According to rev-vdW-DF2, MoTaS3Se (P3m1, no. 156) has a density of states within about 0.2 eV of the Fermi level of 0.441 states/eV per atom.